* Ru(dmbd) adsorbed on Ru/Si-terminated CsCl-type RuSi(110), dmbd: 2,3-dimethylbutadiene: rev-vdW-DF2 nearest surface Si distance from adsorbate Ru 2.28 Å, shortest bond from adsorbate Ru to surface Ru 2.52 Å, max. Ru-C bond length (adsorbate) 2.25 Å, longest intra-adsorbate C-C bond length 1.50 Å